formula & symmetry & case & method & remark & ²⁷Al quadrupolar coupling constant [MHz] & Voronoi spin population of the atom [electrons] \\
\hline
w-aluminium nitride & - & complex formed by a substitutional Zr impurity at the Al site and a substitutional Y impurity at the Al site (Zr$_\text{Al}$–Y$_\text{Al}$), charge -1, spin 1, about Cs symmetry, nucleus: Al with 4 N at 1.86 to 1.94 Å, 3.31 Å from the atom with the most spin & r2SCAN on HSE06 geometries & sensitive to the k-mesh & 5.60 & 0.007 \\
sapphire (aluminum(III) oxide) & - & complex formed by a substitutional C impurity at the O site and a substitutional C impurity at the O site (C$_\text{O}$–C$_\text{O}$), charge -1, spin 1/2, about C1 symmetry, nucleus: Al with 3 O at 1.79 to 1.84 Å and 2 C at 1.93 to 1.95 Å, 1.95 Å from the atom with the most spin & DD-PBE0 on HSE06 geometries & - & -12.9 & 0.095 \\
HfZrO4 & Pc & Al on Hf's site next to W on Hf's site, polar orthorhombic phase, Hf and Zr in alternate (001) planes, charge -1, spin 1, about C1 symmetry, nucleus: Al with 6 O at 1.89 to 2.13 Å, part of the defect, 3.72 Å from the atom with the most spin & PBEsol on HSE06 geometries & - & 2.37 & 0.004 \\
3C-carborundum & F$\bar{4}$3m & complex formed by a substitutional B impurity at the Si site and a substitutional Al impurity at the Si site (B$_\text{Si}$–Al$_\text{Si}$), 3C polytype, charge -1, spin 1/2, about Cs symmetry, nucleus: Al with 4 C at 1.96 to 2.12 Å, part of the defect, 2.12 Å from the atom with the most spin & r2SCAN on HSE06 geometries & - & 11.3 & 0.055 \\